First-principles data

Calculations on Sr4(CN2)N2 (Pnma) with r2SCAN yield a DOS effective mass of electrons mde of 0.47 mₑ, a hole density-of-states effective mass of 8.52 mₑ, a closest approach in energy of the next band to the lowest conduction band in the vicinity of the CBM of 0.33 eV, an electron effective mass in the lightest direction of 0.39 mₑ, a m*e along the heaviest axis of 0.57 mₑ and an energy of the lowest opposite-spin conduction state above the conduction band minimum of 0.00 eV.
Calculations on Cu2InBS4 (I-4) with r2SCAN, without spin-orbit coupling, at 300 K yield a DOS effective mass of electrons mde of 0.24 mₑ and a hole density-of-states effective mass of 8.04 mₑ.
Calculations on HoFeO3 (Pnma) with r2SCAN+rVV10 yield a DOS effective mass of electrons mde of 2.86 mₑ, a hole density-of-states effective mass of 3.43 mₑ, a closest approach in energy of the next band to the lowest conduction band in the vicinity of the CBM of 0.01 eV, an electron effective mass in the lightest direction of 1.82 mₑ, a m*e along the heaviest axis of 5.81 mₑ and an energy of the lowest opposite-spin conduction state above the conduction band minimum of 0.00 eV.
Calculations on ScSb15O24 (Pm) with r2SCAN yield a DOS effective mass of electrons mde of 3.76 mₑ, a hole density-of-states effective mass of 7.07 mₑ, a closest approach in energy of the next band to the lowest conduction band in the vicinity of the CBM of 0.28 eV, an electron effective mass in the lightest direction of 0.66 mₑ, a m*e along the heaviest axis of 28.79 mₑ and an energy of the lowest opposite-spin conduction state above the conduction band minimum of 0.00 eV.
With r2SCAN, at 300 K, we obtain for Cd3Zn8SnTe12 (P1) a DOS effective mass of electrons mde of 0.15 mₑ and a hole density-of-states effective mass of 1.72 mₑ.
Calculations on cubic BaZrO3 with r2SCAN+rVV10 yield a DOS effective mass of electrons mde of 1.51 mₑ, a hole density-of-states effective mass of 6.68 mₑ, a closest approach in energy of the next band to the lowest conduction band in the vicinity of the CBM of 0.00 eV, an electron effective mass in the lightest direction of 0.55 mₑ, a m*e along the heaviest axis of 0.55 mₑ and an energy of the lowest opposite-spin conduction state above the conduction band minimum of 0.00 eV.
With r2SCAN, we obtain for TbIBr2 (C2/m) a DOS effective mass of electrons mde of 0.95 mₑ, a hole density-of-states effective mass of 1.67 mₑ, a closest approach in energy of the next band to the lowest conduction band in the vicinity of the CBM of 0.36 eV, an electron effective mass in the lightest direction of 0.66 mₑ, a m*e along the heaviest axis of 2.29 mₑ and an energy of the lowest opposite-spin conduction state above the conduction band minimum of 0.00 eV.
Calculations on Zn2TaN3 (Cmc21) with r2SCAN+rVV10 yield a DOS effective mass of electrons mde of 0.87 mₑ, a hole density-of-states effective mass of 2.87 mₑ, a closest approach in energy of the next band to the lowest conduction band in the vicinity of the CBM of 0.86 eV, an electron effective mass in the lightest direction of 0.45 mₑ, a m*e along the heaviest axis of 1.26 mₑ and an energy of the lowest opposite-spin conduction state above the conduction band minimum of 0.00 eV.
With r2SCAN+rVV10, we obtain for Pr3Re2O10 (C2/m) a DOS effective mass of electrons mde of 4.37 mₑ, a hole density-of-states effective mass of 6.81 mₑ, a closest approach in energy of the next band to the lowest conduction band in the vicinity of the CBM of 0.18 eV, an electron effective mass in the lightest direction of 3.26 mₑ, a m*e along the heaviest axis of 8.65 mₑ and an energy of the lowest opposite-spin conduction state above the conduction band minimum of 0.00 eV.
With r2SCAN, we obtain for AlSe (R-3m) a DOS effective mass of electrons mde of 1.05 mₑ, a hole density-of-states effective mass of 1.15 mₑ, an averaged hole mass from the r2SCAN meta-GGA of 0.51 mₑ, a closest approach in energy of the next band to the lowest conduction band in the vicinity of the CBM of 1.22 eV, an electron effective mass in the lightest direction of 0.35 mₑ and a m*e along the heaviest axis of 0.51 mₑ.
Calculations on NdCuS2 (P21/c) with r2SCAN yield a DOS effective mass of electrons mde of 0.52 mₑ, a hole density-of-states effective mass of 0.93 mₑ, a closest approach in energy of the next band to the lowest conduction band in the vicinity of the CBM of 0.86 eV, an electron effective mass in the lightest direction of 0.37 mₑ, a m*e along the heaviest axis of 1.21 mₑ and an energy of the lowest opposite-spin conduction state above the conduction band minimum of 0.00 eV.
With r2SCAN+rVV10, we obtain for NbCoSn half-Heusler a DOS effective mass of electrons mde of 3.06 mₑ, a hole density-of-states effective mass of 6.26 mₑ, a closest approach in energy of the next band to the lowest conduction band in the vicinity of the CBM of 0.10 eV, an electron effective mass in the lightest direction of 1.44 mₑ, a m*e along the heaviest axis of 1.44 mₑ and an energy of the lowest opposite-spin conduction state above the conduction band minimum of 0.00 eV.